DFT results

1. tetragonal EuOs₄B₄ in P4₂/n, no. 86: r2SCAN meta-GGA bulk modulus B_0 260 GPa
2. monoclinic TlNp₂F₈ in C2/m, no. 12: r2SCAN+U ⟨q_Bader⟩(Tl) 0.92 e, ⟨q_Bader⟩(Np) 2.65 e, ⟨q_Bader⟩(F) -0.78 e
3. double perovskite Cs₂KInF₆: r2SCAN meta-GGA electron effective mass for density of states calculations 0.55 m₀, 300 K effective density of conduction-band states N_C 1e+19 cm^-3, ΔE to next CB 2.21 eV, effective mass of holes 4.2 m₀, valence band DOS mass 21 m₀, valence-band effective DOS at room temperature 2.4e+21 cm^-3
4. Au7Sn in C2/m: r2SCAN meta-GGA Au 5d projected DOS at the Fermi level (states/eV per Au atom) 0.089, Sn 5s projected DOS at the Fermi level (states/eV per Sn atom) 0.12, Sn 5p projected DOS at the Fermi level (states/eV per Sn atom) 0.46
5. trigonal CaIrAsO₆ in P3̄1c, no. 163: r2SCAN meta-GGA ⟨q_Bader⟩(Ca) 1.68 e, ⟨q_Bader⟩(Ir) 2.07 e, ⟨q_Bader⟩(As) 2.81 e, ⟨q_Bader⟩(O) -1.09 e
6. Cs2HfI6 in Fm-3m: r2SCAN+rVV10 m_e* 1.20 m₀
7. monoclinic Cr₂ZrSe₄ in C2/m, no. 12: HSE06 hybrid DFT computed band-gap energy 0.00 eV
8. orthorhombic ScHf in Pmmn, no. 59: r2SCAN meta-GGA bulk modulus B_0 81 GPa
9. cubic Y₂MnTe₄ in Fd3̄m, no. 227: r2SCAN+rVV10 EFG tensor eigenvalue V_zz for Te 11.6 ×10²¹ V/m², asymmetry parameter η of the Te EFG tensor 0.00
10. CuPO4 in C2/c: r2SCAN meta-GGA cell volume per atom 12.4 A^3/atom
11. laihunite (Fe₃Si₂O₈): r2SCAN+U m_e* 21.00 m₀
12. SrYCoO4 in C2: r2SCAN+U average Bader volume of Sr 15.0 Å3, average Bader volume of Y 12.7 Å3, average Bader volume of Co 7.0 Å3, average Bader volume of O 12.2 Å3
13. Ag2MnSnTe4 in Pmn21: r2SCAN+rVV10 Sn 5p PDOS per atom integrated over occupied states 2.2, Te 5s PDOS per atom integrated over occupied states 1.8, tellurium 5s band centre (filled states only, valence band top at zero) -11.35 eV, Te 5p PDOS per atom integrated over occupied states 4.6, tellurium 5p band centre (filled states only, valence band top at zero) -2.70 eV
14. hexagonal V₂AuC in P6₃/mmc, no. 194: r2SCAN meta-GGA (remark: metallic, and in good metals electrons carry most of the heat) B/G 2.12, longitudinal speed of sound 5.63 km/s, shear-wave speed c_s 3.03 km/s, mean sound speed 3.39 km/s, Debye characteristic temperature 436 K, minimum lattice thermal conductivity κ_min 1.2 W m⁻¹ K⁻¹
15. hexagonal In₂TeSe in P6̄m2, no. 187: GW (G0W0 from r2SCAN) computed direct band gap 0.90 eV, renormalisation factor Z at the valence-band maximum 0.75, quasiparticle renormalization factor Z at the CBM 0.76, bandgap calculated with spin–orbit coupling (SOC) 0.80 eV, computed min. direct gap (incl. SOC) 0.80 eV
16. V2RhC in R3m: r2SCAN meta-GGA elastic constant C11 399 GPa, elastic constant C12 190 GPa, elastic constant C13 166 GPa, elastic constant C33 461 GPa, elastic constant C44 72.8 GPa, elastic constant C14 12.4 GPa